Calculated properties

[r2SCAN] CrMn2AuN [P2]: density of states within about 0.4 eV of the Fermi level = 0.383 states/eV per atom, largest spin moment on one atom = 3.570 μB
[BLYP] MoIr2Co [Ama2]: density of states within about 0.4 eV of the Fermi level = 0.838 states/eV per atom
[r2SCAN] ZnCo₅Al₃Si₆ [P31m], far pair: lattice constant a = 6.895 Å, lattice constant c = 9.154 Å, shortest distance between the two Zn atoms = 4.577 Å
[r2SCAN+SOC] ordered Hf₀.₂₅Zr₄.₇₅Ga₃O [Amm2]: density of states within about 0.4 eV of the Fermi level = 0.546 states/eV per atom
[r2SCAN] YMnGe [P4/nmm]: density of states within about 0.2 eV of the Fermi level = 0.425 states/eV per atom, spin polarisation near the Fermi level = -42.07 %, largest spin moment on one atom = 4.028 μB
[PET-OMat-S (machine-learned potential)] HfNi₄P₂ [P4₂/mnm], neutral P on the Ni site, 28-atom cell, from the pure elements: defect formation energy = 1.5 eV
[r2SCAN] Ti₂VTa₃Ge₃ [Amm2]: density = 10.48 g/cm³, mean distance to the nearest neighbour = 2.570 Å, lattice constant a = 3.515 Å, lattice constant b = 11.92 Å, lattice constant c = 6.866 Å, mean distance from Ti to its 12 nearest neighbours = 2.868 Å
[SevenNet-0 (machine-learned potential)] LaAlGe2 [P-3m1]: elastic constant C44 = 9.01 GPa, Poisson's ratio (Hill average) = 0.425, longitudinal speed of sound in a polycrystal = 3.653 km/s, transverse speed of sound in a polycrystal = 1.321 km/s, elastic Debye temperature = 156.5 K